Calculated properties

- NbZrSi2O8 in I-4m2, no. 119: DFT-PBE average DOS within approximately ±0.4 eV of the Fermi level 0.239 states/eV per atom